DFT results

Compound; Case; Functional; Remark; log10(equilibrium coverage) of the molecularly adsorbed species at 250 °C, as a fraction of sites and with reactions neglected
fluorine-functionalized amorphous HfO2 at a coverage of 6.7 F/nm²; Mo(CO)6 adsorbed, 1.19 nm² supercell, gas pressure 10 Pa; transition-state theory on HSE06-D3(BJ)//r2SCAN+rVV10; "not checked against measurements; includes a rearrangement of the surface; one patch of a glass that a learned potential made; the slab has a lower form"; -4.9